Computed values

At the HSE06 level, a substitutionally disordered alloy of AgIn0.233Rh0.767O2 (R-3m, rhombohedral) shows a calculated bandgap of 2.5 eV.